Simulation summary

According to PBEsol+SOC, La2AsTe (space group P63/mmc) has a D(E) averaged from about 0.2 eV below to about 0.2 eV above E_F of 0.528 states/eV per atom. According to PBEsol, Au5SbS4 (space group P-1) has a cell volume per atom of 21 Å3/atom.